First-principles data

According to r²SCAN+rVV10, isolated Ag atom on a suspended pristine 1T-SnS2 monolayer (at the transition state for passing through) (remark: the spin state depends on the k-mesh) has a Hirshfeld moment of Ag of 0.01 μB and a net spin moment of 1 μB. At the r²SCAN+rVV10 level, a single Ag adatom on suspended graphene containing a H-passivated divacancy, one H on each of its 4 edge atoms (at the transition state for passing through) (remark: the spin state depends on the k-mesh) shows a Hirshfeld moment of Ag of 0.05 μB and a net spin moment of 1 μB. According to r²SCAN+rVV10, one Ag atom on free-standing pristine monolayer 1T-HfSe2 (where it lands) (remark: the spin state depends on the k-mesh) has a Hirshfeld moment of Ag of 0.01 μB and a net spin moment of 1 μB.